Crystal	System	Functional	Remark	Quadrupole coupling C_Q of ⁷¹Ga [MHz]
InGaZnO4 (amorphous, low density, 4.75 g/cm³)	Ga atom (bonded to 4 O; 3.88 Å from the defect) at an O vacancy holding one H (charge +1; as H on metal; the missing O was bonded to 2 Ga and 1 Zn; nearest metals Zn at 2.0 Å, Ga at 2.5 Å, Ga at 3.3 Å, In at 3.6 Å and In at 3.7 Å)	HSE06 on r²SCAN geometries	such values missed their lab check; a learned potential made the glass; includes a lasting rearrangement of the glass; the sign means little, as η is near 1	22.1